First-principles data

CrI₂ (R-3)
functional: r2SCAN+rVV10
volumetric mass density: 5.30 g/cc
E_hull (compound itself excluded from the hull): 59 meV atom⁻¹
energy of cohesion: 2.75 eV atom⁻¹
electronic density of states at the Fermi level N(EF): 0.86 per eV per atom
experiment: CrI2 (phase not stated): density 5.196 g/cm³, cohesive energy 2.65 eV per atom (heats of formation)

ScFe₄As₂ (P4₂/mnm)
functional: r2SCAN meta-GGA
volumetric mass density: 6.85 g/cc
E_hull (compound itself excluded from the hull): 110 meV atom⁻¹
energy of cohesion: 4.44 eV atom⁻¹
electronic density of states at the Fermi level N(EF): 0.45 per eV per atom

KCo₂Te₂ (I4/mmm)
functional: r2SCAN meta-GGA
volumetric mass density: 5.43 g/cc
energy of cohesion: 3.32 eV atom⁻¹
electronic density of states at the Fermi level N(EF): 0.315 per eV per atom

CuFeCl₆ (P2/c)
functional: r2SCAN+U
volumetric mass density: 2.33 g/cc
E_hull (compound itself excluded from the hull): 76 meV atom⁻¹

Li₅AlS₄ (P2₁/m)
functional: r2SCAN+rVV10
volumetric mass density: 1.92 g/cc
energy of cohesion: 3.91 eV atom⁻¹

La(OH)₃·H₂O (Pm)
functional: r2SCAN+rVV10
volumetric mass density: 3.81 g/cc
E_hull (compound itself excluded from the hull): 47 meV atom⁻¹
energy of cohesion: 4.49 eV atom⁻¹

FeOsO₄ (Cmmm)
functional: r2SCAN meta-GGA
volumetric mass density: 8.13 g/cc
energy of cohesion: 5.38 eV atom⁻¹
electronic density of states at the Fermi level N(EF): 0.20 per eV per atom

MnNiRhGe (F-43m)
functional: r2SCAN meta-GGA
volumetric mass density: 9.21 g/cc
E_hull (compound itself excluded from the hull): 67 meV atom⁻¹
energy of cohesion: 4.68 eV atom⁻¹
electronic density of states at the Fermi level N(EF): 0.85 per eV per atom

P₄N₃Cl₁₁ (R3)
functional: r2SCAN+D4
volumetric mass density: 1.98 g/cc

CuMgO2 (Cmme)
functional: r2SCAN meta-GGA
volumetric mass density: 5.28 g/cc
E_hull (compound itself excluded from the hull): 33 meV atom⁻¹
energy of cohesion: 4.66 eV atom⁻¹

Na2LiSn (R-3m)
functional: r2SCAN meta-GGA
volumetric mass density: 2.80 g/cc
E_hull (compound itself excluded from the hull): 111 meV atom⁻¹
energy of cohesion: 1.93 eV atom⁻¹
electronic density of states at the Fermi level N(EF): 0.41 per eV per atom

CN2S2Cl (P21/c)
functional: r2SCAN+D4
volumetric mass density: 2.09 g/cc
E_hull (compound itself excluded from the hull): 267 meV atom⁻¹

K₂CoH₇ (Pmmn), non-spin-polarized
functional: r2SCAN meta-GGA
volumetric mass density: 1.84 g/cc
energy of cohesion: 2.50 eV atom⁻¹

BaYb₃O₄ (I4/mmm)
functional: r2SCAN meta-GGA
volumetric mass density: 9.56 g/cc
E_hull (compound itself excluded from the hull): 151 meV atom⁻¹
energy of cohesion: 5.36 eV atom⁻¹

NaInSe₂ (R-3m)
functional: r2SCAN+rVV10
volumetric mass density: 5.19 g/cc
E_hull (compound itself excluded from the hull): -63 meV atom⁻¹
energy of cohesion: 3.31 eV atom⁻¹

Cs2SrPbSn3 (P21/m)
functional: r2SCAN meta-GGA
volumetric mass density: 5.01 g/cc
E_hull (compound itself excluded from the hull): 13 meV atom⁻¹
energy of cohesion: 2.73 eV atom⁻¹

UPtAs (P6₃mc)
functional: r2SCAN meta-GGA
volumetric mass density: 13.35 g/cc
E_hull (compound itself excluded from the hull): 13 meV atom⁻¹
energy of cohesion: 5.67 eV atom⁻¹
electronic density of states at the Fermi level N(EF): 0.53 per eV per atom

LaSeF (P6₃/mmc)
functional: r2SCAN+D4
volumetric mass density: 6.23 g/cc
E_hull (compound itself excluded from the hull): -21 meV atom⁻¹

Si₄O₇BrCl (C2/m)
functional: r2SCAN meta-GGA
volumetric mass density: 1.88 g/cc
E_hull (compound itself excluded from the hull): 32 meV atom⁻¹
energy of cohesion: 5.80 eV atom⁻¹

Gd₂Mg₃Al (R-3m)
functional: r2SCAN meta-GGA
volumetric mass density: 4.66 g/cc
energy of cohesion: 3.00 eV atom⁻¹
electronic density of states at the Fermi level N(EF): 0.61 per eV per atom

V₂O₃F (Pc)
functional: PBE+U
volumetric mass density: 4.39 g/cc
experiment: V2O3F (rutile, P42/mnm): density 4.57 g/cm³ (X-ray density, X-ray cell)

Ba2HgCdTe4 (I-42m)
functional: r2SCAN meta-GGA
volumetric mass density: 6.72 g/cc
E_hull (compound itself excluded from the hull): 53 meV atom⁻¹
energy of cohesion: 3.04 eV atom⁻¹

α-NaCoO₂
functional: r2SCAN meta-GGA
volumetric mass density: 5.10 g/cc
E_hull (compound itself excluded from the hull): -52 meV atom⁻¹
energy of cohesion: 4.46 eV atom⁻¹

TmNi2Be3 (P6/mmm)
functional: DFT (PBE)
volumetric mass density: 7.20 g/cc
E_hull (compound itself excluded from the hull): 8 meV atom⁻¹
electronic density of states at the Fermi level N(EF): 0.46 per eV per atom

tetragonal CoSe (P4/nmm)
functional: r2SCAN+rVV10
volumetric mass density: 6.23 g/cc
E_hull (compound itself excluded from the hull): 106 meV atom⁻¹
energy of cohesion: 4.04 eV atom⁻¹
electronic density of states at the Fermi level N(EF): 0.73 per eV per atom
experiment: CoSe (P63/mmc): cohesive energy 721 kJ/mol (heats of formation); CoSe (hexagonal, P63/mmc): density 7.65 g/cm³ (298 K)

hexagonal Na3Sb (P63/mmc)
functional: DFT (PBE)
volumetric mass density: 2.66 g/cc
E_hull (compound itself excluded from the hull): -72 meV atom⁻¹
energy of cohesion: 1.93 eV atom⁻¹
experiment: density 2.69 g/cm³ (Na3As type, X-ray density)

Ni2SiO4 (Fd-3m)
functional: r2SCAN+U
volumetric mass density: 5.32 g/cc
E_hull (compound itself excluded from the hull): -7 meV atom⁻¹
experiment: density 5.351 g/cm³ (spinel, single crystal, 298 K)

Lu₂Pd₄TlBi (P4/mmm)
functional: r2SCAN meta-GGA
volumetric mass density: 12.75 g/cc
E_hull (compound itself excluded from the hull): 109 meV atom⁻¹
energy of cohesion: 4.39 eV atom⁻¹
electronic density of states at the Fermi level N(EF): 0.31 per eV per atom

CsGaF3 (Fm-3m)
functional: r2SCAN meta-GGA
volumetric mass density: 4.82 g/cc
E_hull (compound itself excluded from the hull): 88 meV atom⁻¹
energy of cohesion: 3.99 eV atom⁻¹

Li₂TiSiO₅ (P-1)
functional: r2SCAN meta-GGA
volumetric mass density: 3.15 g/cc
energy of cohesion: 5.86 eV atom⁻¹

Rb2MnCl5 (Cmc21)
functional: r2SCAN+U+rVV10
volumetric mass density: 2.81 g/cc
E_hull (compound itself excluded from the hull): 18 meV atom⁻¹

PdRe₂O₈ (C2/m)
functional: r2SCAN+rVV10
volumetric mass density: 5.93 g/cc
E_hull (compound itself excluded from the hull): 30 meV atom⁻¹
energy of cohesion: 5.36 eV atom⁻¹